Relaxed structures from a DFT study of interstitial Re in Al6Re (Cmcm)

They can include metastable forms and reference structures, such as a clean host or a free molecule. Learned potentials proposed many of the starting structures, and made any amorphous part.

A periodic cell (Al192Re33), relaxed in r2SCAN:
225
Lattice="0 -13.1459 -8.9986 0 13.1459 -8.9986 15.1801 0 8.9986" pbc="T T T"
Al 1.39 1.382 -15.766
Re 0.141 -3.063 -15.75
Al 2.476 0.104 -13.496
Al 5.152 0.084 -13.511
Al 1.355 3.245 -13.507
Al 1.356 -3.265 -13.434
Al 3.837 -2.334 -12.853
Al 0.025 -5.753 -12.582
Al 7.627 0.847 -12.602
Al 0.012 0.872 -12.609
Al 3.811 4.181 -12.581
Al 0.008 7.431 -12.602
Re 0.001 -3.583 -11.253
Al 1.396 -1.375 -11.297
Al 6.236 -1.393 -11.34
Al 8.981 -1.374 -11.259
Re 3.817 -0.278 -11.276
Re 0.018 2.994 -11.256
Re 7.629 2.977 -11.265
Al 1.365 5.204 -11.295
Re 0.013 9.562 -11.254
Al 1.365 -7.941 -11.169
Al 2.442 1.921 -11.222
Al 5.204 1.919 -11.185
Re 3.794 6.336 -11.218
Al 2.399 -4.631 -11.111
Al 5.237 -4.62 -11.087
Al 3.809 -2.443 -10.003
Al 0.035 0.842 -9.932
Al 7.596 0.848 -9.916
Al 3.83 4.131 -9.886
Al 0.056 7.417 -9.905
Al 6.287 3.484 -9.06
Re 5.257 6.295 -9.116
Al 1.357 -9.887 -9.01
Al 2.482 -6.553 -9.014
Al 5.15 -6.574 -9.012
Al 8.949 -3.273 -9.014
Al 1.339 -3.247 -8.999
Al 6.292 -3.205 -9.008
Al 2.49 -0.059 -9.011
Al 5.151 -0.129 -9.012
Al 10.076 -0.025 -9.014
Al 12.729 -0.027 -9.008
Al 8.925 3.249 -9.009
Al 1.358 3.322 -9.013
Al 1.405 9.808 -9.021
Al 2.43 6.257 -8.937
Al 3.918 8.434 -8.837
Al 3.857 2.32 -8.161
Al 3.833 -10.692 -8.121
Al 0.021 -7.462 -8.112
Al 7.611 -7.458 -8.111
Al 3.825 -4.157 -8.141
Al 11.395 -4.162 -8.102
Al 0.01 -0.866 -8.087
Al 7.63 -0.862 -8.079
Al 15.141 -0.915 -8.144
Al 11.409 2.397 -8.102
Al 7.574 5.707 -8.076
Al 5.167 4.681 -6.947
Al 6.152 7.9 -6.941
Re 3.853 -12.78 -6.768
Re 0.022 -9.586 -6.758
Re 7.609 -9.58 -6.757
Al 2.441 -8.485 -6.783
Al 5.194 -8.481 -6.757
Re 3.817 -6.288 -6.767
Re 11.387 -6.307 -6.76
Al 1.384 -5.212 -6.769
Al 6.241 -5.207 -6.773
Al 8.974 -5.214 -6.772
Re 0.016 -3.015 -6.757
Re 7.611 -3.015 -6.76
Al 12.793 -1.961 -6.763
Al 2.448 -1.94 -6.761
Al 10.035 -1.931 -6.755
Re 3.822 0.245 -6.759
Re 11.411 0.258 -6.761
Al 8.981 1.339 -6.758
Al 13.829 1.35 -6.762
Al 1.41 1.352 -6.766
Al 6.227 1.366 -6.783
Re 7.629 3.526 -6.763
Al 2.429 4.564 -6.76
Al 10.04 4.633 -6.785
Al 12.775 4.629 -6.755
Al 1.174 7.641 -6.836
Al 2.248 11.645 -6.794
Al 5.184 -1.944 -6.745
Re 3.701 6.9 -6.677
Al 8.949 7.912 -6.731
Al 5.104 11.213 -6.717
Al 3.041 9.336 -6.525
Al 3.83 2.412 -5.465
Al 3.829 -10.661 -5.436
Al 0.024 -7.443 -5.425
Al 7.609 -7.442 -5.427
Al 11.395 -4.158 -5.418
Al 3.81 -4.14 -5.433
Al 0.018 -0.879 -5.412
Al 7.609 -0.884 -5.405
Al 15.147 -0.895 -5.399
Al 11.404 2.398 -5.42
Al 7.708 5.689 -5.443
Al 5.221 6.126 -4.605
Al 6.277 -9.865 -4.493
Al 8.941 -9.871 -4.511
Al 5.139 -6.553 -4.501
Al 10.077 -6.596 -4.506
Al 12.714 -6.559 -4.492
Al 2.483 -6.544 -4.516
Al 1.343 -3.278 -4.512
Al 6.288 -3.298 -4.51
Al 8.948 -3.289 -4.513
Al 13.877 -3.334 -4.517
Al 2.49 -0.026 -4.512
Al 5.143 -0.018 -4.513
Al 10.075 -0.022 -4.509
Al 12.727 -0.031 -4.514
Al 1.346 3.316 -4.511
Al 6.268 3.333 -4.535
Al 8.936 3.267 -4.513
Al 13.873 3.292 -4.507
Al 2.364 6.164 -4.541
Al 12.741 6.548 -4.513
Al 10.089 6.57 -4.511
Al 6.251 9.793 -4.526
Al 8.917 9.828 -4.528
Al 3.879 8.256 -4.352
Al 11.405 -9.009 -3.604
Al 7.655 -5.727 -3.59
Al 3.83 -2.443 -3.561
Al 11.413 -2.442 -3.581
Al 0.028 0.85 -3.597
Al 7.61 0.867 -3.612
Al 11.405 4.133 -3.602
Al 7.57 7.381 -3.563
Al 11.395 10.708 -3.611
Al 3.803 4.04 -3.509
Al 10.041 -11.248 -2.266
Al 12.772 -11.239 -2.251
Al 9.007 -7.953 -2.289
Al 13.816 -7.958 -2.283
Al 6.316 -7.928 -2.282
Re 11.409 -6.873 -2.254
Al 2.423 -4.622 -2.323
Al 5.248 -4.642 -2.259
Re 7.634 -3.569 -2.269
Al 6.249 -1.371 -2.271
Al 8.985 -1.364 -2.259
Al 13.826 -1.376 -2.252
Re 3.818 -0.284 -2.261
Re 11.41 -0.294 -2.262
Al 2.435 1.907 -2.277
Al 5.201 1.901 -2.251
Al 10.032 1.908 -2.264
Al 12.773 1.906 -2.278
Re 0.018 2.994 -2.263
Re 7.602 2.997 -2.263
Al 8.989 5.187 -2.256
Re 3.818 6.33 -2.335
Re 11.407 6.273 -2.26
Al 10.034 8.472 -2.271
Al 12.775 8.475 -2.266
Re 7.628 9.56 -2.267
Re 11.413 12.844 -2.263
Al 10.026 -4.68 -2.235
Al 12.763 -4.665 -2.244
Al 1.399 -1.385 -2.232
Al 6.256 5.205 -2.195
Al 13.821 5.191 -2.235
Al 11.393 -9.014 -0.918
Al 7.448 -5.723 -0.915
Al 15.173 -5.705 -0.894
Al 11.39 -2.418 -0.896
Al 0.009 0.87 -0.914
Al 7.618 0.854 -0.924
Al 11.409 4.13 -0.918
Al 3.808 4.23 -0.875
Al 7.625 7.455 -0.885
Al 11.423 10.711 -0.926
Al 3.813 -2.358 -0.798
Al 13.871 -9.868 -0.012
Al 10.032 -6.569 -0.012
Al 12.717 -6.613 -0.008
Al 8.914 -3.341 -0.004
Al 13.859 -3.278 -0.004
Al 6.27 -3.224 -0.027
Al 5.161 0.006 -0.011
Al 10.07 -0.007 -0.011
Al 12.734 -0.001 -0.012
Al 2.484 0.102 -0.04
Al 13.857 3.188 -0.011
Al 6.281 3.31 -0.015
Al 8.94 3.267 -0.014
Al 10.072 6.536 -0.014
Al 12.719 6.596 -0.02
Al 13.892 9.811 0.003
Al 11.387 -4.185 0.886
Al 7.609 -0.871 0.914
Al 11.385 2.393 0.901
Al 15.079 5.602 0.85
Re 11.421 -6.312 2.237
Al 13.827 -5.218 2.237
Re 7.561 -3.027 2.229
Al 10.015 -1.952 2.225
Al 12.763 -1.94 2.241
Re 11.394 0.256 2.24
Al 13.823 1.324 2.247
Al 6.266 1.374 2.222
Re 15.167 3.514 2.234
Al 10.022 4.634 2.239
Al 12.732 4.603 2.237
Al 8.977 1.349 2.25
Al 13.757 7.968 2.257
Al 11.388 -4.169 3.567
Al 7.582 -0.899 3.59
Al 11.392 2.385 3.593
Al 15.062 5.636 3.588
Al 13.862 -3.297 4.488
Al 10.07 -0.038 4.483
Al 12.733 -0.014 4.49
Al 13.858 3.214 4.488
Al 13.834 -1.378 6.737

A periodic cell (Al192Re33), relaxed in r2SCAN:
225
Lattice="0 -13.1459 -8.9986 0 13.1459 -8.9986 15.1801 0 8.9986" pbc="T T T"
Al 1.376 1.377 -15.791
Al 0.023 -0.858 -14.403
Al 1.335 -3.322 -13.487
Al 2.468 0.082 -13.496
Al 5.122 0.083 -13.497
Al 1.331 3.283 -13.518
Al 3.794 -2.315 -12.647
Al 7.595 0.876 -12.585
Al 3.795 4.136 -12.545
Al 1.345 -7.918 -11.363
Al 1.356 -1.346 -11.329
Al 6.23 -1.344 -11.332
Al 2.409 1.973 -11.298
Al 5.188 1.972 -11.298
Re 7.597 3.016 -11.259
Al 1.38 5.21 -11.257
Re 3.795 6.309 -11.264
Al 2.407 -4.631 -11.182
Al 5.183 -4.631 -11.176
Al 8.953 -1.35 -11.202
Re 3.796 -0.227 -11.19
Re 0.002 9.587 -11.247
Al 3.799 -2.491 -10.002
Al 0.028 -5.708 -9.915
Al 0.065 0.883 -9.883
Al 7.528 0.88 -9.89
Al 0.004 7.449 -9.91
Al 3.789 4.273 -9.733
Al 1.323 -9.744 -9.047
Al 2.479 -6.678 -9.032
Al 5.11 -6.682 -9.034
Al 8.915 -3.329 -8.975
Al 1.333 -3.194 -8.988
Al 6.258 -3.183 -8.984
Al 2.409 -0.36 -8.966
Al 10.043 0.049 -8.989
Al 12.684 -0.028 -8.978
Al 1.362 3.296 -9.026
Al 6.246 3.325 -9.035
Al 8.899 3.274 -8.983
Al 5.137 6.608 -9.009
Al 2.457 6.671 -9.037
Al 1.336 9.854 -8.995
Al 5.186 -0.35 -8.949
Al 3.817 1.86 -8.877
Al 3.795 -10.711 -8.259
Al 7.606 -7.404 -8.074
Al 3.795 -4.174 -8.117
Al 11.391 -4.148 -8.058
Al 7.667 -0.87 -8.074
Al 15.176 -0.9 -8.097
Al 11.367 2.43 -8.071
Al 7.608 5.725 -8.052
Al 3.805 9.018 -8.1
Al 1.272 1.221 -6.988
Al 2.307 4.91 -6.959
Al 6.146 1.396 -6.901
Al 5.16 4.698 -6.909
Re 3.794 -12.84 -6.759
Re 0.003 -9.575 -6.769
Re 7.582 -9.572 -6.772
Re 3.794 -6.306 -6.778
Al 1.376 -5.212 -6.8
Al 6.21 -5.206 -6.8
Re 3.771 0.284 -6.762
Al 1.352 7.947 -6.796
Al 6.247 7.949 -6.794
Al 2.425 -8.492 -6.733
Al 5.162 -8.491 -6.732
Re 11.389 -6.294 -6.738
Al 8.963 -5.202 -6.708
Re 7.594 -3.005 -6.725
Re 15.178 -3.006 -6.734
Al 2.419 -1.947 -6.667
Al 5.154 -1.948 -6.659
Al 10.027 -1.931 -6.741
Al 12.758 -1.921 -6.736
Re 11.387 0.283 -6.737
Al 8.937 1.368 -6.729
Al 13.812 1.366 -6.747
Re 0.085 3.541 -6.734
Re 7.543 3.56 -6.744
Al 9.99 4.649 -6.74
Al 12.743 4.651 -6.74
Re 3.814 6.905 -6.7
Al 8.962 7.934 -6.696
Al 2.414 11.252 -6.72
Al 5.176 11.256 -6.712
Al 3.404 2.718 -6.324
Al 3.793 -10.665 -5.489
Al 3.794 9.101 -5.464
Al 0.004 -7.448 -5.401
Al 7.581 -7.445 -5.4
Al 3.788 -4.183 -5.414
Al 11.386 -4.172 -5.369
Al 7.582 -0.833 -5.422
Al 11.37 2.42 -5.391
Al 0.055 5.658 -5.341
Al 7.491 5.653 -5.337
Al 6.258 -9.863 -4.522
Al 8.919 -9.841 -4.512
Al 2.464 -6.581 -4.517
Al 5.124 -6.572 -4.516
Al 10.052 -6.584 -4.494
Al 12.711 -6.625 -4.502
Al 1.314 -3.319 -4.5
Al 6.268 -3.33 -4.497
Al 8.926 -3.256 -4.484
Al 13.852 -3.241 -4.481
Al 2.409 0.034 -4.524
Al 5.163 0.031 -4.53
Al 10.078 -0.05 -4.493
Al 12.731 -0.009 -4.492
Al 6.176 3.08 -4.491
Al 8.883 3.313 -4.507
Al 13.848 3.301 -4.51
Al 10.054 6.528 -4.5
Al 12.715 6.561 -4.492
Al 2.419 6.886 -4.463
Al 5.172 6.899 -4.457
Al 6.255 9.828 -4.486
Al 8.917 9.904 -4.479
Al 1.386 3.076 -4.432
Al 3.816 4.628 -4.228
Re 3.794 2.152 -3.939
Al 3.793 -2.374 -3.654
Al 11.385 -8.995 -3.569
Al 7.597 -5.702 -3.589
Al 15.108 -5.667 -3.603
Al 11.389 -2.422 -3.567
Al 15.175 0.875 -3.585
Al 11.382 4.151 -3.576
Al 15.172 7.446 -3.594
Al 7.667 7.479 -3.603
Al 11.378 10.722 -3.566
Al 7.711 0.811 -3.506
Al 6.243 5.227 -2.385
Al 6.212 -7.934 -2.267
Al 2.429 -4.637 -2.292
Al 5.163 -4.643 -2.266
Al 10.01 -4.644 -2.251
Al 12.747 -4.649 -2.254
Al 6.228 -1.359 -2.253
Re 3.795 -0.292 -2.253
Re 15.177 3.015 -2.257
Re 3.792 6.33 -2.291
Al 12.758 8.503 -2.255
Al 9.994 -11.226 -2.239
Al 12.704 -11.221 -2.227
Al 8.953 -7.926 -2.243
Al 13.786 -7.918 -2.223
Re 11.373 -6.847 -2.242
Re 7.584 -3.561 -2.245
Re 15.172 -3.551 -2.233
Al 1.36 -1.36 -2.248
Al 8.983 -1.378 -2.203
Al 13.814 -1.353 -2.193
Re 11.412 -0.283 -2.233
Al 10.063 1.927 -2.232
Al 12.776 1.922 -2.248
Re 7.681 3.006 -2.241
Al 8.982 5.231 -2.231
Al 13.818 5.216 -2.242
Re 11.399 6.298 -2.24
Al 10.02 8.497 -2.244
Re 7.597 9.598 -2.23
Re 11.358 12.862 -2.232
Al 2.196 1.766 -2.061
Al 5.402 1.764 -2.063
Al 3.797 3.908 -1.557
Al 3.791 -2.454 -0.974
Al 11.358 -8.975 -0.883
Al 7.581 -5.703 -0.905
Al 11.405 -2.42 -0.882
Al 11.419 4.169 -0.889
Al 7.561 7.443 -0.915
Al 11.366 10.725 -0.882
Al 7.668 0.914 -0.814
Al 6.264 3.408 -0.053
Al 13.822 -9.825 0.015
Al 10.048 -6.554 0.013
Al 12.709 -6.541 0.008
Al 13.846 -3.367 0.021
Al 6.258 -3.263 0.004
Al 8.923 -3.295 0.012
Al 2.468 -0.065 0.014
Al 5.124 -0.07 0.013
Al 10.083 -0.033 0.019
Al 12.72 0.068 0.005
Al 8.944 3.333 0.008
Al 13.875 3.254 0.02
Al 10.056 6.593 0.008
Al 12.711 6.597 0.012
Al 13.846 9.846 0.013
Al 15.157 -7.41 0.922
Al 11.369 -4.15 0.94
Al 7.594 -0.893 0.906
Al 15.072 -0.925 0.871
Al 11.388 2.435 0.927
Al 15.119 5.705 0.915
Al 6.21 1.38 2.201
Al 8.953 1.368 2.248
Re 11.377 -6.293 2.262
Al 13.803 -5.21 2.294
Re 7.593 -3.002 2.266
Re 15.167 -3.015 2.27
Al 10.008 -1.92 2.264
Al 12.734 -1.937 2.252
Re 11.377 0.285 2.261
Al 13.78 1.391 2.287
Al 12.781 4.639 2.256
Al 10.02 4.654 2.26
Al 13.806 7.933 2.301
Al 11.382 -4.172 3.631
Al 7.565 -0.858 3.598
Al 15.171 -0.839 3.561
Al 11.387 2.421 3.612
Al 13.837 -3.259 4.513
Al 12.687 -0.054 4.509
Al 10.037 -0.01 4.508
Al 13.877 3.309 4.495
Al 15.053 0.802 5.493
Al 13.784 -1.38 6.799
Re 15.087 3.002 6.763
Al 15.103 0.907 8.182
